Calculations on Cs2MgI2Cl2 [I4/mmm] with LDA yield a calculated band gap of 3.36 eV.
Calculations on SnPbGe2Te6 [P312] with LDA (remark: doubtful: the cell and its end members may not have kept one structure) yield a ΔE_mix vs. P-31m SnGeTe3 and P-31m PbGeTe3 of -3.909 meV/atom.
With r2SCAN+SOC, we obtain for Ti2Pt [C2/m] a DOS within ~0.4 eV of EF of 0.645 states/eV per atom.
With r²SCAN, we obtain for Ba2TiTaO6 [Fm-3m] an average volume per atom of 13.3 Å3/atom.